Simulation summary

hexagonal La2O3 (space group P-3m1), vacancy of O next to a vacancy of O, charge -2, spin 1, on the O site with 6 La at a mean 2.73 Å and the O site with 4 La at a mean 2.39 Å, about Cs symmetry, nucleus: La with 7 O at 2.35 to 2.80 Å, 5.36 Å from the atom with the most spin, mean of 2 alike
functional: DFT-HSE06
remark: hardly checked against measurements for such a metal; the orbital term is left out, and may be large; the isotropic part lacks core polarization
lanthanum-139 principal hyperfine constant closest to zero: -6.20 MHz
intermediate-magnitude principal value of the HFC tensor A(¹³⁹La): -8.12 MHz
largest-magnitude principal value of the ¹³⁹La hyperfine tensor: -8.51 MHz